With PBE, we obtain for Hf2SiGeO8 (space group Immm, no. 71) a conduction-band effective mass of 0.41 mₑ.
With r²SCAN, we obtain for Sn2GeSi3N8 (space group Pm, no. 6) a conduction-band effective mass of 0.34 mₑ.
With PBE, we obtain for Ge3SnSi2N8 (space group R-3m, no. 166) a conduction-band effective mass of 0.33 mₑ.
With PBEsol+D3(BJ), we obtain for K3NaIn4Te8 (space group P422, no. 89) a conduction-band effective mass of 0.25 mₑ.
With rev-vdW-DF2, we obtain for WTeS (space group C2/m, no. 12) (remark: doubtful) a conduction-band effective mass of 0.48 mₑ.
Calculations on Mg4Ge2SnSiN8 (space group P1) with PBE yield a conduction-band effective mass of 0.26 mₑ.
With PBEsol, we obtain for MgZnSi2O6 (space group Cm, no. 8) a conduction-band effective mass of 0.38 mₑ.
With r²SCAN, we obtain for LuAlO3 (lutetium orthoaluminate) (space group R3c, no. 161) a conduction-band effective mass of 0.41 mₑ.
Calculations on Cs2SnPbCl3Br3 (space group Pm) with PBE yield a conduction-band effective mass of 0.22 mₑ.
Calculations on Na2Ga2SiGe3O12 (space group P1, no. 1) with PBEsol yield a conduction-band effective mass of 0.35 mₑ.
With PBEsol, we obtain for BaSrTi2O6 (BST 50/50) (space group I4mm, no. 107) a conduction-band effective mass of 0.61 mₑ.
With LDA, we obtain for an atomically thin sheet of rhombohedral chromic bromide (1-layer) (remark: doubtful) a conduction-band effective mass of 2.31 mₑ.
Calculations on Cs3RbLi2In2Cl12 (space group R3m, no. 160) with vdW-DF yield a conduction-band effective mass of 0.86 mₑ.
Calculations on a sheet of WMoS2Se2 (space group Cm) (1 layer) with LDA yield a conduction-band effective mass of 0.40 mₑ.
Calculations on Li2TaNbN4 (space group C2/m, no. 12) with WC (remark: doubtful) yield a conduction-band effective mass of 0.47 mₑ.
Calculations on GaVC2 (space group P6_3mc, no. 186) with revPBE yield a conduction-band effective mass of 0.78 mₑ.